Computed values

r2SCAN ΔSCF on HSE06 geometries predicts that a Zr atom (bonded to 6 O at 2.05 to 2.46 Å; 2.1 Å from the defect's centre; 3.6 Å into the orthorhombic Hf0.5Zr0.5O2 from the interface) at an O vacancy (charge -2; 1.8 Å into the orthorhombic Hf0.5Zr0.5O2 from the interface) in a stack of orthorhombic Hf0.5Zr0.5O2(100) film on an amorphous SiO2 substrate (remark: atoms' shifts narrowly missed their lab check; one small model of the interface; the alloy is an ordered stand-in) has a core-level Zr 3d binding-energy shift (relative to the mean line inside the orthorhombic Hf0.5Zr0.5O2 without the defect) of -2.47 eV.
r2SCAN ΔSCF predicts that the point defect Te_O in monoclinic zirconium(IV) oxide in P21/c (charge 0, on the O site with 3 Zr at 2.05 to 2.16 Å, atom: Zr with 6 O at 2.04 to 2.42 Å and 1 Te at 2.61 Å, 2.6 Å from the defect) (remark: such values missed their lab check, which had only other elements) has a core-level Zr 3d binding-energy shift (relative to the perfect crystal) of -0.70 eV, an initial-state part of the Zr 3d shift (relative to the perfect crystal) of -0.31 eV and a final-state (screening) part of the Zr 3d shift (relative to the perfect crystal) of -0.39 eV.
HSE06 ΔSCF on r2SCAN geometries predicts that a H_i-Al_Hf pair in ordered Hf0.5Zr0.5O2 in Pc (polar orthorhombic phase, Hf and Zr in alternate (001) planes, charge -2, atom: Zr with 1 H at 1.97 Å and 7 O at 2.04 to 2.39 Å, 2.0 Å from the defect) (remark: such values missed their lab check, which had only other elements) has a core-level Zr 3d binding-energy shift (relative to the perfect crystal) of -0.66 eV.
PBEsol ΔSCF on r2SCAN geometries gives an O_i-Zr_Si pair in low quartz (silicon(IV) oxide) (charge -2, atom: Zr with 5 O at 1.96 to 2.04 Å, part of the defect) (remark: such values missed their lab check, which had only other elements) a core-level Zr 3d binding-energy shift (relative to Zr on Si's site at charge 0) of -2.40 eV.